* Ag4GaSn [C2/m], neutral Ag interstitial, 24-atom cell: DFT-LDA density of states within about 0.4 eV of the Fermi level 0.279 states/eV per atom
* Zr4Cd2O [P-1]: r2SCAN+D3(BJ)-ATM density of states within about 0.4 eV of the Fermi level 0.755 states/eV per atom
* HfZr7N8 [P-6m2], point defect O_N (site 1 of 4), doped with 4.17% oxygen: HSE06 hybrid DFT density of states within about 0.4 eV of the Fermi level 0.215 states/eV per atom
* La3AgN [Cmcm], neutral point defect N_i, 30-atom host supercell: DFT (PBEsol) density of states within about 0.4 eV of the Fermi level 0.891 states/eV per atom
* La2Pd4AuSb3 [C222], Bi substituting for Sb (4-fold site), 1 in 9: HSE06 hybrid DFT density of states within about 0.4 eV of the Fermi level 0.317 states/eV per atom
* BaCaMn2O5 [P4/mmm], neutral point defect Ca_Mn, 36-atom host supercell: DFT (PBEsol) (remark: not the ground state) density of states within about 0.4 eV of the Fermi level 0.227 states/eV per atom, spin polarisation near the Fermi level 28.00 %, net spin moment of the cell 26.75 μB, largest spin moment on one atom 3.245 μB
* Ta5Nb2MoC8 [C2/m], point defect W_Nb, 1 of 4 replaced: r2SCAN+D3(BJ) density of states within about 0.4 eV of the Fermi level 0.322 states/eV per atom
* NiAu4Cu2 [I4/mmm]: DFT (PBEsol) density of states within about 0.4 eV of the Fermi level 0.474 states/eV per atom